Computed values

Calculations on an O atom (bonded to 1 In and 3 Ga; 3.65 Å from the defect) at an O vacancy holding one H (charge +1; as H on metal; the missing O was bonded to 1 In, 1 Ga and 2 Zn; nearest metals Zn at 1.7 Å, Zn at 1.9 Å, Ga at 2.2 Å, In at 2.5 Å and Zn at 3.1 Å) in amorphous InGaZnO4 of low density (4.75 g/cm³) with r2SCAN (remark: not checked against measurements; a learned potential made the glass; without the cell's charged background, about 0.2 eV higher per unit of positive charge; with the core hole its sign may differ) yield a ΔEB(O 1s, initial state) with respect to the pristine-film O average of 0.93 eV and an initial-state chemical shift of the O 1s XPS binding energy from the same atom's defect-free value of 0.15 eV.